Simulation summary

We ran PBEsol on o-HfO₂ (Pca2₁, polar) ((001) film, biaxial strain ε = +1%, uniform switching, spacer layer becoming polar and polar layer becoming spacer) (remark: the same calculation in r2SCAN+rVV10 missed its lab check; real films switch at far lower fields) and found that its intrinsic switching field from the maximum slope of the energy path, forward is 18.2 MV/cm and its homogeneous-switching coercive field from the path's steepest slope, backward is 17.6 MV/cm.